amorphous InGaZnO4 of low density (5.24 g/cm³), In atom (bonded to 5 O; 2.72 Å from the defect) at an O vacancy holding two H (charge +2; as one H on metal and a hydroxyl; the missing O was bonded to 2 In and 2 Zn; nearest metals Zn at 1.9 Å, Zn at 2.0 Å, In at 2.3 Å, In at 2.7 Å and Ga at 3.5 Å) | DFT (r2SCAN) (remark: not checked against measurements; a learned potential made the glass; without the cell's charged background, about 0.2 eV higher per unit of positive charge; with the core hole its sign may differ) | ΔEB(In 1s, initial state) with respect to the pristine-film In average: 0.29 eV | initial-state In 1s core-level binding energy shift relative to the same atom in the defect-free structure: -0.24 eV